First-principles data

With PBEsol ΔSCF on r2SCAN+rVV10 geometries, we obtain for a surface Hf atom (bonded to 6 O, and to F of the adsorbate; 1.1 Å below the adsorbate-free surface's top heavy atom) beside reacted BF3 (split into BF2 (on Hf and O) and F (on Hf)) on bare m-HfO2(001) surface (θ = 0.95 nm⁻²) (remark: its lab check passed, but had no case like this; the surface is metastable, as it has a lower form; other products may be lower; less sure for a transition metal in a compound) a Hf 4f7/2 relative binding energy (substrate line set to zero) of 0.04 eV.